Simulation summary

According to MACE-MPA-0 (machine-learned potential), Au4V (#139) (+1.5% biaxial strain parallel to (001)) (remark: without LO-TO splitting) has a highest optical phonon frequency at Γ of 198 cm-1.
At the PET-OMAD-S (machine-learned potential) level, Cl6KNa2Y (#146) (remark: without LO-TO splitting) shows a highest optical phonon frequency at Γ of 259 cm-1.
According to PET-OMat-S (machine-learned potential), CdCu4Zr (#216) (remark: without LO-TO splitting) has a highest optical phonon frequency at Γ of 300 cm-1.
According to r2SCAN+D3(BJ), AuBr3 (#2) (at 3 gigapascals) (remark: without LO-TO splitting) has a highest optical phonon frequency at Γ of 255 cm-1.
At the DFT-LDA level, PdZn2 (P-3m1) (remark: without LO-TO splitting) shows a highest optical phonon frequency at Γ of 223 cm-1.
At the SevenNet-0 (machine-learned potential) level, Pb3S2Se2Zn (#160) (lattice parameters set to Pb3CdS2Se2 values) (remark: without LO-TO splitting) shows a highest optical phonon frequency at Γ of 218 cm-1.
According to r2SCAN meta-GGA, chalcopyrite AlCuTe2 (-0.8% biaxial strain parallel to (001)) (remark: without LO-TO splitting) has a highest optical phonon frequency at Γ of 324 cm-1.
According to PET-MAD-S 1.6+D3(BJ) (machine-learned potential), Ba2SrNSb (P4/mmm) (on the lattice of Ba2SrNBi) (remark: without LO-TO splitting) has a highest optical phonon frequency at Γ of 144 cm-1.
According to GGA-PBEsol, AlBaLiSb2 (#119) (remark: without LO-TO splitting) has a highest optical phonon frequency at Γ of 341 cm-1.
According to DFT-LDA, H6IrKLiRb (#216) (remark: without LO-TO splitting) has a highest optical phonon frequency at Γ of 2257 cm-1.
At the GGA-PBEsol level, CsIn2 (#74) (remark: without LO-TO splitting) shows a highest optical phonon frequency at Γ of 114 cm-1.
According to rVV10, TaN2F4 (P-1) (remark: without LO-TO splitting) has a highest optical phonon frequency at Γ of 2318 cm-1.